First-principles data

LiCdP in No. 186 was studied in DFT-r2SCAN, where its ρ equals 4.407 g/cm³, its avg. NN distance rNN equals 2.572 Å, its a-axis lattice constant equals 4.245 Å, its unit-cell edge length c equals 7.259 Å and its mean Cd-site bond distance (CN = 10) equals 2.888 Å.
YRuZn2 in No. 139 was studied in optB88-vdW, where its formation energy equals -0.32 eV atom⁻¹.
Within r²SCAN+rVV10, Ni2CuAl in No. 123 is found to have a product of resistivity and electron mean free path in the ab plane of 23.45 10⁻¹⁶ Ω m² and a product of resistivity and electron mean free path along the c direction of 12.67 10⁻¹⁶ Ω m².
quartz-type germanium(IV) oxide (under biaxial strain of +1.5% in the (0001) plane) was studied in DD-RSH-CAM, where its calculated band gap equals 7.95 eV. When unstrained GeO2 (hexagonal, quartz type, P3121) is measured, the band gap is 6.6 eV.
Au2PdIn in I4/mmm was studied in DFT-PBEsol, where its density of states within about 0.2 eV of the Fermi energy equals 0.355 states/eV per atom, its average electron speed at the Fermi level equals 9.764 10⁵ m/s, its Hill-averaged shear modulus GH equals 26.77 GPa, its E_VRH equals 75.86 GPa, its elastic stiffness constant C11 equals 183.9 GPa and its elastic stiffness constant C12 equals 164.3 GPa.
B2 NiMn in Pm-3m (+1.5% uniaxial strain along [001]) was studied in DFT-PBEsol (remark: without LO-TO splitting), where its highest Γ-point phonon frequency equals 261 cm-1.
Within DFT-HSE06, CaMg2S3 in C2/m is found to have a calculated band gap of 3.83 eV.
Within RPA@r²SCAN, Sr3GeO4 in No. 38 is found to have a formation energy of -2.62 eV atom⁻¹.